Task: estimate the r²SCAN+rVV10 result for the band of the Mo-Cl stretch of Cl bonded to Mo (mixed with the skeletal bend at Si bonded to four O; skeletal bend at Mo bonded to four Cl and two O; 2 modes per cell) at the reacting site before the step O-H* + O-MoCl4* → (O)2MoCl3* + HCl (earlier: MoCl5 binds at O-H and loses Cl as HCl) on amorphous SiO2 surface with 4.1 OH groups per nm² (supercell cross-section 1.5 nm²) (remark: one small patch, and a learned potential made the glass).
Answer: avg. bond length (stretching bonds) 2.239 Å and bond-parallel Cartesian force constant k∥ between the two bonded atoms 14.6 eV/Å²

Q: What does DFT (r2SCAN) give for one impact of a neutral 25 eV Ar atom on pristine Si0.5Ge0.5(100) in the p(2×2) asymmetric-dimer configuration (incident along the normal, on a line that passes 0.80 Å from Ge at the top and 1.81 Å from Ge 1.5 Å below the top, slab at 0 K) (remark: not checked against measurements; a longer run might end differently; one trajectory, not a mean)?
A: The E(relaxed slab) + E(departed species at rest) − E(initial slab) − E(free projectile) is 1.39 eV.

Task: estimate the scalar-relativistic r²SCAN result for an isolated system of one neutral boron atom and one neutral gold atom (screened-to-unscreened ratio of the internuclear potential, for the lowest state found) (remark: not checked against measurements).
Answer: screening function φ(1.1 Å) 0.00462, screening function φ(1.2 Å) 0.00271, screening function φ(1.3 Å) 0.00136, screening function φ(1.4 Å) 0.000402, screening function φ(1.5 Å) -0.000271 and screening function φ(1.6 Å) -0.000732

Task: estimate the RPBE//r²SCAN+rVV10 result for thiophene adsorbed on bare Mo(110) (1.12 nm² cell) (remark: not checked against measurements).
Answer: molecular adsorption energy (negative if bound) -1.18 eV

Q: What does B3LYP-D4/C-PCM give for Si(SiH3)2F-H in water (starting structure, before any attack on the bond at the dash)?
A: The d(Si–H) for the bond to the leaving group is 1.486 Å.

Q: What does ωB97M-V/SMD//B3LYP-D4 give for water-solvated B(OH)2-NHSiH3 (starting structure, before any attack on the bond at the dash)?
A: The WBI(B–N_leaving) is 1.04, the IAO atomic charge at the B centre is 0.92 e, the intrinsic atomic orbital (IAO) charge of the departing nitrogen is -1.04 e, the orbital energy of the HOMO is -9.938 eV and the ε_LUMO (orbital may be diffuse) is 0.649 eV.

Task: estimate the r²SCAN + Boltzmann transport result for fcc Cu(111) with one adsorbed S atom per cell (89 Å² surface cell) (remark: this method missed its lab check).
Answer: diffuse scattering fraction 1 - p (0 for specular scattering) 0.442, dρ/d(1/t) per surface in the thick-film limit 5.15 μΩ cm nm, diffuse scattering cross-section per defect, σ_diff 21.5 Å² and increase in ρt over the clean surface, normalized to 1 defect per nm² 2.51 μΩ cm nm

Task: estimate the hybrid DFT (HSE06) result for an O vacancy with added N near the interface of monoclinic HfO2(001) on amorphous SiO2 (m-HfO2 side of interface 1, defect-interface separation 0.2 Å) (remark: one site in one model; includes a wider rearrangement of the stack; not checked against measurements).
Answer: detachment energy of nitrogen as a free atom, with the charge state staying at +1 5.74 eV

Task: estimate the DFT (r2SCAN) result for a free-standing 0.59 nm thick (001) film of NbAs (I41md) (4 atomic layers, unlike faces with the top one Nb-terminated, with 8.3 N atoms/nm² adsorbed in an ordered layer on the top face, 300 K, current along the more conductive in-plane <100> axis) (remark: not checked against measurements; for the clean film: magnetic here, unlike the bulk, perhaps spuriously).
Answer: ballistic conductance ratio G/G_clean (same crystallographic direction) 2.22

Task: estimate the r²SCAN-D4//ωB97X-D3(BJ) result for the process HfCl3(OCH2CF3)(g) + e⁻ → HfCl2(OCH2CF3)⁺(g, rearranged) + Cl(g) + 2e⁻ (remark: not checked against measurements).
Answer: thermochemical reaction threshold ΔE(0 K) 11.90 eV

Task: estimate the scalar-relativistic r²SCAN result for an isolated pair of neutral Fe and In atoms (lowest electronic state found, the interaction energy over the bare nuclei's repulsion) (remark: not checked against measurements).
Answer: screening function φ(0.7 Å) 0.0229, screening function φ(0.8 Å) 0.0158, screening function φ(0.9 Å) 0.0114, screening function φ(1 Å) 0.00819, screening function φ(1.1 Å) 0.00590 and screening function φ(1.2 Å) 0.00420

Q: What does DFT (PBEsol) give for Ge on Si's site in TaSi2 (P6222) (remark: not checked against measurements)?
A: The formation energy above that of the most favorable Ge site, at the Ta-rich extreme where the formation energy of a native defect falls to zero is 0.00 eV, the formation energy above that of the most favorable Ge site, at the Si-rich extreme where the formation energy of a native defect falls to zero is 0.00 eV and the E_f − E_f,min for Ge sites at mid-range chemical potentials is 0.00 eV.